{"compound": "H2S on clean GaN(10-10)", "system": "coverage 1.01 per nm², reacted: split into SH (on Ga) and H (on N), 1 S-H bond opened", "method": "r²SCAN+rVV10", "shortest adsorbate–surface S–Ga distance [Å]": 2.23, "shortest adsorbate–surface H–N distance [Å]": 1.02}
{"compound": "EtSH adsorbed on amorphous InGaZnO4 with 6.9 OH per nm²", "system": "undissociated, 0.86 molecules/nm²", "method": "r²SCAN+rVV10", "remark": "one small patch, and a learned potential made the glass; the surface is metastable, as it has a lower form", "shortest adsorbate–surface S–Ga distance [Å]": 2.65, "shortest H-bond distance r(H···O), adsorbate S-H donor [Å]": 1.99, "maximum change in S–H bond length upon adsorption [Å]": 0.013}
{"compound": "EtSH adsorbed on bare β-Ga2O3(010)", "system": "undissociated, 0.73 molecules/nm²", "method": "r²SCAN+rVV10", "remark": "the surface is metastable, as it has a lower form; at best metastable, as a reacted form is lower in r2SCAN+rVV10", "shortest adsorbate–surface S–Ga distance [Å]": 2.38, "shortest H-bond distance r(H···O), adsorbate S-H donor [Å]": 1.78, "maximum change in S–H bond length upon adsorption [Å]": 0.036, "maximum change in S–C bond length upon adsorption [Å]": 0.012}